Computed values

hydrogen-passivated Si(100)-2×1 surface with one hydrogen atom on each dimer atom, etch step (*Si)2(*SiH)SiH + HCl(g) → (*Si)(*SiH)SiHCl + *SiH (HCl breaking the Si-Si back bond; biaxially strained by +2%), simulation box with 1.23 nm² in-plane area by transition-state theory on HSE06-D3(BJ)//r2SCAN+rVV10 with a ωB97M-V cluster correction (remark: r2SCAN+rVV10 missed its lab check on barriers) → log10 of the rate of crossing the barrier in s⁻¹ (from the gas at 1 Torr, per free site, 25 °C) -16.9, log10 of the rate of crossing the barrier in s⁻¹ (from the gas at 1 Torr, per free site, 250 °C) -8.3, log10 of the rate of crossing the barrier in s⁻¹ (from the gas at 1 Torr, per free site, 600 °C) -3.6, log10 of the rate constant of crossing the barrier in s⁻¹ (from the adsorbed state, 25 °C) -10.9, log10 of the rate constant of crossing the barrier in s⁻¹ (from the adsorbed state, 250 °C) -1.1
a-SiO2 slab with a trimethylsilyloxy surface density of 2.1/nm² and a surface OH density of 2.1/nm², etch step (*O)3Si(OH) + HF(g) → (*O)2SiF(OH) + *OH (HF breaking the Si-O back bond), initial coordination shell of the reacting Si: 4 O at 1.60, 1.61, 1.62 and 1.65 Å, scissile bond 1.60 Å, supercell area 1.45 nm² by transition-state theory on HSE06-D3(BJ)//r2SCAN+rVV10 with a CCSD(T) cluster correction (remark: r2SCAN+rVV10 missed its lab check on barriers; one patch of a glass that a learned potential made; one site of one small amorphous model) → log10 of the rate of crossing the barrier in s⁻¹ (from the gas at 1 Torr, per free site, 25 °C) -18.4, log10 of the rate of crossing the barrier in s⁻¹ (from the gas at 1 Torr, per free site, 250 °C) -9.6, log10 of the rate of crossing the barrier in s⁻¹ (from the gas at 1 Torr, per free site, 600 °C) -5.0, log10 of the rate constant of crossing the barrier in s⁻¹ (from the adsorbed state, 25 °C) -13.7, log10 of the rate constant of crossing the barrier in s⁻¹ (from the adsorbed state, 250 °C) -2.6, log10 of the rate constant of crossing the barrier in s⁻¹ (from the adsorbed state, 600 °C) 3.3